DFT results

DFT-r2SCAN gives Er at the Al position (Er_Al) in YAG (Al5O12Y3) (Wyckoff 16a site, 6-fold coordinated by O, mean neighbour distance 1.92 Å) (remark: this charge state isn't settled) a d_NN(Er–O) at q = +1 of 2.15 angstrom and a displacement of Er from the lattice site in charge state +1 of 0.05 angstrom.
DD-RSH-CAM predicts that Er at the Ta position (Er_Ta) in LiNbO3-type LiO3Ta has a d_NN(Er–O) at q = -1 of 2.14 angstrom, a displacement of Er from the lattice site in charge state -1 of 0.10 angstrom, a d_NN(Er–O) at q = -2 of 2.14 angstrom and a displacement of Er from the lattice site in charge state -2 of 0.01 angstrom.
DFT-r2SCAN predicts that Er at the Si position (Er_Si) in HfO4Si (space group I41/amd) (remark: this charge state isn't settled) has a d_NN(Er–O) at q = -1 of 1.99 angstrom and a displacement of Er from the lattice site in charge state -1 of 0.01 angstrom.